Computed values

Si-Si bond of SiF2-Si on an edge of an H-terminated ten-atom silicon cluster (a (100) surface model), oxidized by H2O2 in the presence of HCl in water, 1 mol dm⁻³ preassociated etchant, 3 further water molecules treated explicitly, oxidation in more than one elementary step / B3LYP-D4/C-PCM (remark: this method missed its lab check) / rise in G at 25 °C evaluated between the same two points as the ωB97M-V barrier: 70.1 kJ mol⁻¹
the aqueous cleavage of the Hf-O bond of HfF3-OHf(OH)3 (a cluster model of HfO2) by water, 3 further explicit waters, in pure water, hydrolysis / B3LYP-D4/C-PCM (remark: this method missed its lab check; the metal has fewer neighbors than in many solids, so may react far more easily than its film; the metal may hold too few waters; ωB97M-V's barriers on metals are below measured ones; forms with a further bridge, which can be much lower, were left out) / rise in G at 25 °C evaluated between the same two points as the ωB97M-V barrier: 56.7 kJ mol⁻¹
the aqueous oxidation of the In-P bond of In(OH)2(H2O)-PH2 (a cluster model of InP) by H2O2, 4 further explicit waters, etchant at 1 mol/L, multistep oxidation / B3LYP-D4/C-PCM (remark: this method missed its lab check; B3LYP-D4 and ωB97M-V disagree, so the saddle may be misplaced; the metal has fewer neighbors than in many solids, so may react far more easily than its film; the metal may hold too few waters; ωB97M-V's barriers on metals are below measured ones) / rise in G at 25 °C evaluated between the same two points as the ωB97M-V barrier: 86.5 kJ mol⁻¹
acid-hydrolytic rupture of the Si–N linkage of Si(NH2)2(OH)-NHSiH3 (a molecular model of silicon nitride) by H3O⁺ in aqueous media, microsolvated by 4 extra waters, 1 mol/L etchant, associative route / B3LYP-D4/C-PCM (remark: this method missed its lab check; probably overstates the barrier, as another protonated group would leave first; ωB97M-V's Si-N barriers are far below those from measured etch rates) / rise in G at 25 °C evaluated between the same two points as the ωB97M-V barrier: 70.2 kJ mol⁻¹
breaking of the Sn-O bond in a cluster model of SnO2, Sn(OH)F2-OSn(OH)3, on reaction with HF2⁻ in the aqueous phase, 3 additional explicit water molecules, 1 M etchant, pathway in which the metal first binds the incoming group / B3LYP-D4/C-PCM (remark: this method missed its lab check; the metal has fewer neighbors than in many solids, so may react far more easily than its film; the metal may hold too few waters; ωB97M-V's barriers on metals are below measured ones; forms with a further bridge, which can be much lower, were left out) / rise in G at 25 °C evaluated between the same two points as the ωB97M-V barrier: 84.7 kJ mol⁻¹
TaO(OH)2–OTaO(OH)2 + H2O (aqueous Ta–O cleavage, Ta2O5 cluster model), 6 extra explicit H2O, pure water, hydrolysis reaction / B3LYP-D4/C-PCM (remark: this method missed its lab check; the metal has fewer neighbors than in many solids, so may react far more easily than its film; the metal may hold too few waters; ωB97M-V's barriers on metals are below measured ones; forms with a further bridge, which can be much lower, were left out) / rise in G at 25 °C evaluated between the same two points as the ωB97M-V barrier: 65.1 kJ mol⁻¹
oxidation of the Si–Si bond in the silicon cluster model Si(OH)3-SiH2SiH3 by HO2⁻ in aqueous solution, 1 M etchant, +3 explicit H2O, multi-step oxidation / B3LYP-D4/C-PCM (remark: this method missed its lab check) / rise in G at 25 °C evaluated between the same two points as the ωB97M-V barrier: 43.1 kJ mol⁻¹
reaction of Si(OH)2F–OSiH3 (model compound for SiO2) with H3PO4 and the H3O⁺ ion that cleaves the Si–O linkage in water, microsolvated by 3 additional H2O, c(preassociated etchant) = 1 mol/L, associative path / B3LYP-D4/C-PCM (remark: this method missed its lab check) / rise in G at 25 °C evaluated between the same two points as the ωB97M-V barrier: 60.3 kJ mol⁻¹
Mo–N bond cleavage in MoO2(OH)-NHMoO2OH (a cluster model of an oxidized molybdenum nitride surface) by HF2⁻ in aqueous solution, 3 additional explicit water molecules, 1 M etchant, pathway in which the metal first binds the incoming group / B3LYP-D4/C-PCM (remark: this method missed its lab check; another path, with a much lower barrier, may be taken instead; the metal has fewer neighbors than in many solids, so may react far more easily than its film; the metal may hold too few waters; ωB97M-V's barriers on metals are below measured ones; forms with a further bridge, which can be much lower, were left out) / rise in G at 25 °C evaluated between the same two points as the ωB97M-V barrier: 20.9 kJ mol⁻¹
the aqueous cleavage of the Al-As bond of AlCl2(H2O)-AsH2 (a cluster model of AlAs) by HBr, 3 further explicit waters, etchant at 1 mol/L, its parts already together, direct path with no adduct / B3LYP-D4/C-PCM (remark: this method missed its lab check; another path, with a much lower barrier, may be taken instead; the metal has fewer neighbors than in many solids, so may react far more easily than its film; the metal may hold too few waters; ωB97M-V's barriers on metals are below measured ones) / rise in G at 25 °C evaluated between the same two points as the ωB97M-V barrier: 39.5 kJ mol⁻¹